Relaxed structures from a DFT study of CF4 adsorbed on fluorinated anatase TiO2(101), with 5.2 terminal F and 5.2 bridging F per nm²

They can include metastable forms and reference structures, such as a clean host or a free molecule. Learned potentials proposed many of the starting structures, and made any amorphous part.

A slab (CF28O84Ti48), relaxed in r2SCAN+rVV10 with the first 42 atoms held:
161
Lattice="11.3252 0 0 0 10.2475 0 0 0 32" pbc="T T F"
F 3.767 3.546 5.002
F 7.538 3.544 5.002
F 11.314 3.545 5
F 1.879 8.669 5.002
F 5.65 8.667 5.001
F 9.429 8.669 5.001
F 3.764 1.224 6.089
F 7.542 1.224 6.09
F 11.317 1.224 6.089
F 1.877 6.347 6.089
F 5.652 6.347 6.089
F 9.429 6.348 6.089
Ti 3.766 3.128 6.697
Ti 7.542 3.128 6.697
Ti 11.317 3.127 6.695
Ti 1.878 8.25 6.697
Ti 5.652 8.25 6.696
Ti 9.428 8.251 6.696
O 1.878 3.411 6.979
O 5.653 3.412 6.982
O 9.428 3.411 6.98
O 3.765 8.535 6.982
O 7.541 8.535 6.98
O 11.316 8.536 6.98
O 3.765 4.921 7.495
O 7.541 4.921 7.494
O 11.316 4.92 7.494
O 1.878 10.044 7.495
O 5.653 10.044 7.493
O 9.428 10.045 7.494
Ti 3.766 0.142 7.724
Ti 7.541 0.141 7.724
Ti 11.317 0.142 7.724
Ti 1.879 5.265 7.725
Ti 5.654 5.265 7.725
Ti 9.43 5.266 7.725
O 3.767 1.957 8.402
O 7.542 1.957 8.403
O 11.316 1.958 8.403
O 1.879 7.081 8.402
O 5.655 7.081 8.403
O 9.43 7.081 8.403
O 1.878 4.925 9.568
O 5.653 4.924 9.568
O 9.429 4.925 9.568
O 3.767 10.049 9.567
O 7.54 10.048 9.567
O 11.316 10.049 9.567
Ti 3.766 1.676 10.264
Ti 7.541 1.676 10.264
Ti 11.316 1.676 10.264
Ti 1.879 6.8 10.265
Ti 5.654 6.799 10.265
Ti 9.429 6.799 10.265
O 1.879 2.02 10.468
O 5.654 2.019 10.468
O 9.429 2.019 10.469
O 3.766 7.142 10.468
O 7.542 7.142 10.469
O 11.317 7.142 10.468
O 3.766 3.509 11.025
O 7.541 3.509 11.025
O 11.316 3.509 11.026
O 1.879 8.633 11.023
O 5.654 8.632 11.025
O 9.429 8.633 11.024
Ti 1.879 3.854 11.222
Ti 5.654 3.854 11.222
Ti 9.429 3.854 11.222
Ti 3.767 8.978 11.221
Ti 7.541 8.979 11.221
Ti 11.316 8.979 11.221
O 3.767 0.589 11.906
O 7.541 0.589 11.907
O 11.317 0.589 11.906
O 1.879 5.712 11.907
O 5.654 5.711 11.907
O 9.429 5.712 11.907
O 1.879 3.555 13.095
O 5.654 3.554 13.096
O 9.429 3.555 13.095
O 3.765 8.679 13.093
O 7.542 8.679 13.095
O 11.317 8.678 13.094
Ti 3.767 0.287 13.773
Ti 7.541 0.286 13.774
Ti 11.316 0.287 13.774
Ti 1.879 5.41 13.775
Ti 5.654 5.409 13.775
Ti 9.429 5.41 13.775
O 1.879 0.634 13.977
O 5.654 0.635 13.976
O 9.428 0.634 13.976
O 3.767 5.756 13.977
O 7.542 5.756 13.978
O 11.317 5.757 13.977
O 3.767 2.121 14.539
O 7.541 2.121 14.54
O 11.316 2.121 14.538
O 1.879 7.245 14.538
O 5.654 7.245 14.532
O 9.429 7.245 14.538
Ti 1.879 2.459 14.75
Ti 9.429 2.459 14.749
Ti 3.768 7.582 14.747
Ti 7.541 7.582 14.748
Ti 11.317 7.583 14.747
Ti 5.654 2.459 14.751
O 1.879 4.346 15.431
O 5.653 4.346 15.432
O 9.43 4.346 15.431
O 3.769 9.47 15.428
O 7.539 9.47 15.43
O 11.315 9.47 15.427
O 1.879 2.19 16.61
O 5.654 2.189 16.613
O 9.429 2.19 16.61
O 3.774 7.312 16.605
O 7.535 7.313 16.608
O 11.317 7.315 16.608
Ti 1.878 4.032 17.262
Ti 5.655 4.032 17.264
Ti 9.429 4.033 17.262
Ti 3.766 9.159 17.259
Ti 7.542 9.156 17.261
Ti 11.316 9.159 17.259
O 3.767 4.364 17.517
O 7.541 4.365 17.514
O 11.317 4.364 17.514
O 1.877 9.496 17.502
O 5.654 9.481 17.526
O 9.43 9.494 17.505
O 3.768 0.753 18.033
O 7.54 0.753 18.03
O 11.316 0.755 18.036
O 1.878 5.877 18.027
O 5.654 5.879 18.037
O 9.43 5.878 18.029
Ti 1.878 1.033 18.329
Ti 5.655 1.032 18.331
Ti 9.429 1.034 18.327
Ti 3.766 6.159 18.324
Ti 7.542 6.158 18.331
Ti 11.317 6.159 18.325
F 1.879 2.936 18.91
F 5.655 2.937 18.91
F 9.428 2.937 18.909
F 3.724 8.062 18.895
F 7.577 8.059 18.904
F 11.318 8.064 18.905
F 1.883 0.604 20.02
F 5.659 0.618 20.028
F 9.423 0.607 20.02
F 7.545 5.731 20.023
F 11.318 5.739 20.019
F 3.763 5.755 20.024
F 5.682 8.009 20.927
F 3.866 9.01 21.556
C 4.96 8.396 21.976
F 4.626 7.334 22.688
F 5.678 9.222 22.715

A slab (CF28O84Ti48), relaxed in r2SCAN+rVV10 with the first 42 atoms held:
161
Lattice="11.3252 0 0 0 10.2475 0 0 0 32" pbc="T T F"
F 3.767 3.546 5.002
F 7.538 3.544 5.002
F 11.314 3.545 5
F 1.879 8.669 5.002
F 5.65 8.667 5.001
F 9.429 8.669 5.001
F 3.764 1.224 6.089
F 7.542 1.224 6.09
F 11.317 1.224 6.089
F 1.877 6.347 6.089
F 5.652 6.347 6.089
F 9.429 6.348 6.089
Ti 3.766 3.128 6.697
Ti 7.542 3.128 6.697
Ti 11.317 3.127 6.695
Ti 1.878 8.25 6.697
Ti 5.652 8.25 6.696
Ti 9.428 8.251 6.696
O 1.878 3.411 6.979
O 5.653 3.412 6.982
O 9.428 3.411 6.98
O 3.765 8.535 6.982
O 7.541 8.535 6.98
O 11.316 8.536 6.98
O 3.765 4.921 7.495
O 7.541 4.921 7.494
O 11.316 4.92 7.494
O 1.878 10.044 7.495
O 5.653 10.044 7.493
O 9.428 10.045 7.494
Ti 3.766 0.142 7.724
Ti 7.541 0.141 7.724
Ti 11.317 0.142 7.724
Ti 1.879 5.265 7.725
Ti 5.654 5.265 7.725
Ti 9.43 5.266 7.725
O 3.767 1.957 8.402
O 7.542 1.957 8.403
O 11.316 1.958 8.403
O 1.879 7.081 8.402
O 5.655 7.081 8.403
O 9.43 7.081 8.403
O 1.878 4.925 9.567
O 5.653 4.925 9.568
O 9.429 4.925 9.567
O 3.766 10.049 9.568
O 7.54 10.048 9.568
O 11.316 10.049 9.567
Ti 3.766 1.676 10.265
Ti 7.541 1.676 10.264
Ti 11.316 1.676 10.264
Ti 1.879 6.8 10.265
Ti 5.654 6.8 10.265
Ti 9.429 6.8 10.265
O 1.879 2.019 10.468
O 5.654 2.019 10.469
O 9.429 2.019 10.469
O 3.766 7.143 10.468
O 7.542 7.143 10.468
O 11.317 7.143 10.468
O 3.766 3.509 11.024
O 7.541 3.509 11.024
O 11.316 3.509 11.024
O 1.879 8.633 11.025
O 5.654 8.632 11.026
O 9.429 8.633 11.026
Ti 1.879 3.854 11.221
Ti 5.654 3.855 11.222
Ti 9.429 3.854 11.221
Ti 3.766 8.979 11.222
Ti 7.541 8.979 11.222
Ti 11.316 8.979 11.222
O 3.766 0.589 11.907
O 7.541 0.588 11.907
O 11.317 0.589 11.907
O 1.879 5.713 11.906
O 5.654 5.713 11.907
O 9.429 5.713 11.906
O 1.879 3.555 13.094
O 5.653 3.556 13.095
O 9.429 3.556 13.094
O 3.766 8.679 13.095
O 7.541 8.678 13.096
O 11.317 8.679 13.095
Ti 3.766 0.286 13.775
Ti 7.541 0.285 13.775
Ti 11.316 0.286 13.775
Ti 1.879 5.411 13.774
Ti 5.654 5.41 13.774
Ti 9.429 5.411 13.774
O 1.879 0.634 13.977
O 5.654 0.633 13.978
O 9.429 0.633 13.977
O 3.767 5.759 13.976
O 7.541 5.759 13.976
O 11.316 5.758 13.976
O 3.767 2.122 14.538
O 7.541 2.122 14.532
O 11.316 2.122 14.538
O 1.879 7.245 14.539
O 5.654 7.245 14.54
O 9.429 7.245 14.54
Ti 1.879 2.459 14.747
Ti 5.655 2.458 14.749
Ti 9.428 2.458 14.747
Ti 3.767 7.583 14.749
Ti 11.316 7.583 14.75
Ti 7.541 7.583 14.751
O 1.88 4.347 15.427
O 5.657 4.347 15.43
O 9.426 4.347 15.428
O 3.766 9.47 15.431
O 7.542 9.47 15.433
O 11.316 9.47 15.431
O 1.879 2.192 16.609
O 5.66 2.189 16.608
O 9.421 2.189 16.606
O 3.766 7.314 16.61
O 7.542 7.313 16.613
O 11.316 7.314 16.61
Ti 1.879 4.035 17.259
Ti 5.653 4.032 17.261
Ti 9.43 4.035 17.259
Ti 3.766 9.157 17.262
Ti 7.541 9.156 17.264
Ti 11.317 9.156 17.262
O 3.765 4.37 17.505
O 7.542 4.357 17.526
O 11.318 4.372 17.502
O 1.879 9.488 17.514
O 5.654 9.489 17.514
O 9.429 9.488 17.517
O 3.766 0.754 18.029
O 7.541 0.756 18.037
O 11.317 0.754 18.027
O 1.879 5.88 18.036
O 5.656 5.878 18.03
O 9.427 5.877 18.033
Ti 1.879 1.036 18.325
Ti 5.653 1.034 18.331
Ti 9.43 1.035 18.324
Ti 3.767 6.158 18.327
Ti 7.541 6.156 18.331
Ti 11.317 6.157 18.329
F 1.877 2.941 18.905
F 5.618 2.936 18.904
F 9.471 2.939 18.895
F 3.768 8.061 18.909
F 7.541 8.061 18.91
F 11.316 8.06 18.91
F 1.878 0.616 20.019
F 5.65 0.608 20.023
F 9.432 0.631 20.024
F 3.772 5.731 20.02
F 7.537 5.742 20.028
F 11.312 5.728 20.02
F 7.513 2.892 20.927
F 9.33 3.889 21.556
C 8.234 3.28 21.977
F 8.563 2.219 22.693
F 7.517 4.111 22.712

A slab (CF28O84Ti48), relaxed in r2SCAN+rVV10 with the first 42 atoms held:
161
Lattice="11.3252 0 0 0 10.2475 0 0 0 32" pbc="T T F"
F 3.767 3.546 5.002
F 7.538 3.544 5.002
F 11.314 3.545 5
F 1.879 8.669 5.002
F 5.65 8.667 5.001
F 9.429 8.669 5.001
F 3.764 1.224 6.089
F 7.542 1.224 6.09
F 11.317 1.224 6.089
F 1.877 6.347 6.089
F 5.652 6.347 6.089
F 9.429 6.348 6.089
Ti 3.766 3.128 6.697
Ti 7.542 3.128 6.697
Ti 11.317 3.127 6.695
Ti 1.878 8.25 6.697
Ti 5.652 8.25 6.696
Ti 9.428 8.251 6.696
O 1.878 3.411 6.979
O 5.653 3.412 6.982
O 9.428 3.411 6.98
O 3.765 8.535 6.982
O 7.541 8.535 6.98
O 11.316 8.536 6.98
O 3.765 4.921 7.495
O 7.541 4.921 7.494
O 11.316 4.92 7.494
O 1.878 10.044 7.495
O 5.653 10.044 7.493
O 9.428 10.045 7.494
Ti 3.766 0.142 7.724
Ti 7.541 0.141 7.724
Ti 11.317 0.142 7.724
Ti 1.879 5.265 7.725
Ti 5.654 5.265 7.725
Ti 9.43 5.266 7.725
O 3.767 1.957 8.402
O 7.542 1.957 8.403
O 11.316 1.958 8.403
O 1.879 7.081 8.402
O 5.655 7.081 8.403
O 9.43 7.081 8.403
O 1.878 4.925 9.568
O 5.653 4.925 9.568
O 9.429 4.925 9.567
O 3.766 10.049 9.568
O 7.54 10.048 9.568
O 11.316 10.049 9.567
Ti 3.766 1.676 10.265
Ti 7.541 1.676 10.264
Ti 11.316 1.676 10.264
Ti 1.879 6.8 10.265
Ti 5.654 6.8 10.265
Ti 9.429 6.8 10.265
O 1.879 2.019 10.468
O 5.654 2.019 10.469
O 9.429 2.019 10.469
O 3.766 7.143 10.467
O 7.542 7.143 10.468
O 11.316 7.143 10.468
O 3.766 3.509 11.024
O 7.541 3.509 11.024
O 11.316 3.509 11.024
O 1.879 8.633 11.025
O 5.654 8.632 11.026
O 9.429 8.633 11.025
Ti 1.879 3.855 11.222
Ti 5.654 3.854 11.221
Ti 9.429 3.854 11.221
Ti 3.766 8.979 11.222
Ti 7.541 8.979 11.222
Ti 11.316 8.979 11.222
O 3.766 0.588 11.907
O 7.542 0.589 11.907
O 11.317 0.589 11.907
O 1.879 5.713 11.906
O 5.654 5.713 11.906
O 9.429 5.712 11.906
O 1.878 3.556 13.094
O 5.654 3.556 13.093
O 9.428 3.555 13.094
O 3.766 8.678 13.096
O 7.542 8.679 13.096
O 11.317 8.679 13.095
Ti 3.766 0.285 13.775
Ti 7.541 0.286 13.775
Ti 11.316 0.286 13.775
Ti 1.879 5.41 13.774
Ti 5.654 5.411 13.774
Ti 9.429 5.411 13.774
O 1.879 0.633 13.978
O 5.654 0.633 13.977
O 9.429 0.634 13.978
O 3.766 5.76 13.976
O 7.541 5.758 13.976
O 11.317 5.759 13.976
O 3.766 2.122 14.532
O 7.541 2.122 14.538
O 11.317 2.122 14.538
O 1.879 7.245 14.54
O 5.654 7.245 14.539
O 9.429 7.245 14.539
Ti 1.879 2.459 14.749
Ti 5.653 2.458 14.747
Ti 9.429 2.459 14.747
Ti 7.541 7.583 14.75
Ti 11.317 7.583 14.75
Ti 3.766 7.583 14.751
O 1.881 4.347 15.43
O 5.651 4.347 15.428
O 9.43 4.347 15.427
O 3.767 9.47 15.432
O 7.541 9.47 15.431
O 11.316 9.47 15.431
O 1.885 2.189 16.608
O 5.646 2.189 16.605
O 9.429 2.192 16.609
O 3.766 7.313 16.612
O 7.541 7.314 16.61
O 11.316 7.314 16.61
Ti 1.878 4.032 17.261
Ti 5.655 4.036 17.259
Ti 9.429 4.035 17.259
Ti 3.765 9.157 17.264
Ti 7.542 9.156 17.262
Ti 11.316 9.157 17.262
O 3.766 4.358 17.526
O 7.543 4.372 17.502
O 11.315 4.371 17.505
O 1.879 9.489 17.514
O 5.653 9.488 17.517
O 9.429 9.488 17.515
O 3.766 0.756 18.036
O 7.542 0.754 18.027
O 11.316 0.754 18.029
O 1.881 5.877 18.031
O 5.652 5.877 18.032
O 9.429 5.88 18.037
Ti 1.878 1.034 18.331
Ti 5.654 1.036 18.324
Ti 9.429 1.036 18.325
Ti 3.765 6.156 18.331
Ti 7.542 6.157 18.329
Ti 11.317 6.158 18.328
F 1.843 2.936 18.904
F 5.695 2.939 18.895
F 9.427 2.941 18.906
F 3.765 8.061 18.91
F 7.541 8.06 18.91
F 11.318 8.061 18.909
F 1.876 0.608 20.023
F 5.656 0.633 20.024
F 9.427 0.616 20.019
F 3.764 5.743 20.029
F 7.536 5.728 20.021
F 11.322 5.731 20.02
F 3.736 2.911 20.932
F 5.569 3.881 21.561
C 4.463 3.288 21.982
F 4.776 2.223 22.698
F 3.759 4.131 22.716
